First-principles data

As measured, unstrained CrSi2 (P6222) has a smallest direct gap of 0.67 eV (optical absorption). CrSi2 in P6422 (+2.4% uniaxial strain along [0001]) was studied in HSE, where its calculated Eg^dir equals 1.670 eV.
Within LAK, ZrTaSnSe6 in P3m1 is found to have a calculated E_gap of 0.00 eV.
Within PET-OMat-S (machine-learned potential), MnSnO4 in Cmmm is found to have a Voigt–Reuss–Hill shear modulus of 75.83 GPa, a modulus of elasticity (Hill average) of 198.6 GPa, a Poisson's ratio (Voigt–Reuss–Hill average) of 0.309, a longitudinal sound velocity vl (polycrystalline) of 6.835 km s⁻¹, a S-wave velocity of the polycrystalline material of 3.591 km s⁻¹ and a Debye temperature (elastic) of 534.6 K.
As measured, Au (Fm-3m) has a Debye temperature of 170 K (3-layer polytype, calorimetric, Debye curve fitted where Cm = half of 3R). Within GGA-PBE, Au is found to have a Debye temperature (elastic) of 130.3 K.
CuZnInSb2 in Pmmm (at 6 gigapascals) was studied in GGA-PBE, where its mean atomic volume equals 21.6 Å³ per atom.
In2GaAlAs4 in Pmm2 was studied in GW (G0W0 from PBE), where its calculated Eg^dir equals 0.923 eV.
BiPd in P6_3/mmc was studied in SCAN (remark: doubtful: it includes the strain energy of another functional's geometry), where its energy difference ΔE with respect to the Cmc21 phase equals -69.76 meV atom⁻¹.
InAlO3 in Cm was studied in SCAN (remark: doubtful), where its hole conductivity effective mass (directional harmonic mean) equals 2.743 m0.
Within MACE-MPA-0 (machine-learned potential), Pb2CdSn3Te6 in P4/mmm (uniaxial strain ∥ [110]: +0.5%) is found to have a mean atomic volume of 33.2 Å³ per atom.
Within LDA, RbLi2CaSe4 in I4mm (on the lattice of RbLi2BaSe4) is found to have a calculated E_gap of 0.00 eV.
Sr2SnTiO6 in P4/mmm was studied in GGA-PBE, where its formation energy from the elements equals -2.66 eV atom⁻¹.
Within CHGNet 0.3.0 (machine-learned potential), ZrWO4 in P2/c is found to have a wavenumber of the lowest-lying optical phonon at the Brillouin zone centre (negative if imaginary) of 73.27 cm^-1.